hexagonal La2Pd2SnP (P-6m2)
functional: r2SCAN meta-GGA
bare intraband plasma frequency ħω_p: 3.02 eV
lowest principal unscreened plasma frequency: 1.23 eV
first (lowest) plasmon energy: 13.14 eV
interband transition threshold: 0.46 eV
solar energy absorption of an opaque layer: 53 %
visible light transmittance of a 10 nm film: 34 %

orthorhombic Ca3InGa (Cmcm)
functional: r2SCAN meta-GGA
bare intraband plasma frequency ħω_p: 4.50 eV
lowest principal unscreened plasma frequency: 3.87 eV
first (lowest) plasmon energy: 10.69 eV
negative of the ratio of the real to the imaginary part of the permittivity at 633 nm: 1.1
solar energy absorption of an opaque layer: 32 %
visible light transmittance of a 10 nm film: 45 %

rhombohedral Pd2PtAg2 (R-3m)
functional: r2SCAN meta-GGA
bare intraband plasma frequency ħω_p: 6.10 eV
lowest principal unscreened plasma frequency: 5.34 eV
negative of the ratio of the real to the imaginary part of the permittivity at 633 nm: 0.88
solar energy absorption of an opaque layer: 27 %
visible light transmittance of a 10 nm film: 26 %
hyperbolic window width: 0.00 eV

Mg5Zn2 (C2/c)
functional: r2SCAN meta-GGA
bare intraband plasma frequency ħω_p: 5.19 eV
lowest principal unscreened plasma frequency: 4.97 eV
first (lowest) plasmon energy: 11.35 eV
negative of the ratio of the real to the imaginary part of the permittivity at 633 nm: 1.5
solar energy absorption of an opaque layer: 16 %
visible light transmittance of a 10 nm film: 18 %